| Compound | Space group | Case | Theory | Remark | Specific surface energy [J m-2] |
|---|---|---|---|---|---|
| C2CdTi3(0001) surface | P6_3/mmc, #194 | - | r²SCAN | - | 1.57 |
| Cd2MgSe4Zn(1 1 0) surface | I-4, #82 | - | r2SCAN+rVV10 | - | 0.53 |
| zircon-type gadolinium orthovanadate(1 0 0) surface | - | - | r2SCAN+U | - | 0.62 |
| HfSeSn(2 0 1) surface | P4/nmm, #129 | - | r²SCAN | - | 0.53 |
| CuFe2Ni9(1 0 0) surface | P4/mmm, #123 | - | r²SCAN | - | 2.53 |
| Ga3PdSr(1 0 1) surface | Cmcm, #63 | - | GGA-PBEsol | - | 1.08 |
| Pb5Bi2S8 | C2/m | (001) surface | r²SCAN | - | 0.18 |
| diiron silicide (Fe2Si) | P-3m1, #164 | (0001) facet | r²SCAN | - | 1.76 |
| B2Mn2Sc(0 0 1) surface | I4/mmm, #139 | - | r²SCAN | - | 3.08 |
| Cd2MgSSe2(3 1 0) surface | Cmc2_1, #36 | - | r²SCAN | - | 0.41 |
| Ba5Pd2(3 1 0) surface | C2/c, #15 | - | r²SCAN | - | 0.39 |
| La3Ga | Pm-3m | (111) surface | r²SCAN | - | 0.76 |
| AlCNbTi(10-11) surface | P-3m1, #164 | - | r²SCAN | - | 2.33 |
| Mg16Ti7GeO32 | C2 | (001) surface | r²SCAN | may be polar | 2.01 |
| Pt2Rh(0 1 5) surface | Immm, #71 | - | r²SCAN | - | 2.00 |
| N8Sc3Zr5(01-12) surface | R-3m, #166 | - | r²SCAN | - | 1.52 |
| 2,5,8-triazido-s-heptazine (C6N16) | P6_3/m, #176 | (0001) facet | r²SCAN | - | 0.05 |
| antiperovskite BPbSc3(1 1 0) surface | - | - | r2SCAN+rVV10 | - | 1.79 |
| CuNiPdO4 | Imma | (001) surface | r²SCAN | - | 1.17 |
| Nb2O12Y5(0 0 1) surface | C2/m, #12 | - | r²SCAN | may be polar | 1.27 |
| CdSn2As2 | I41/amd | (116) surface | r2SCAN+rVV10 | - | 0.53 |
| AgIn3Sc4(1 1 0) surface | P4/mmm, #123 | - | r²SCAN | - | 1.11 |
| Ni2PZn(1 0 0) surface | Pnma, #62 | spin-unpolarized | r²SCAN | - | 1.33 |
| Gd2Sn3Tl3(1 1 1) surface | Pmmm, #47 | - | r²SCAN | - | 0.60 |
| GaNbSi(1 5 1) surface | Cmcm, #63 | - | r²SCAN | - | 1.76 |
| NPr3Tl(1 0 0) surface | Pm-3m, #221 | - | r²SCAN | - | 0.97 |
| Ga4LiNi3(1 1 0) surface | Im-3m, #229 | spin-unpolarized | r²SCAN | - | 0.90 |
| AuC16Si15(0 1 0) surface | Cm, #8 | - | r²SCAN | - | 2.47 |
| CrB-type niobium monoboride(1 1 1) surface | - | - | r2SCAN+rVV10 | - | 3.45 |
| CdCu2O4(1 0 1) surface | I4_1/a, #88 | - | r²SCAN | may be polar | 1.53 |
| Ba5O6Sr(1 0 -1) surface | C2/m, #12 | - | r²SCAN | - | 0.41 |
| Co2NiGe2 | Pmma | (011) surface | r²SCAN | - | 1.67 |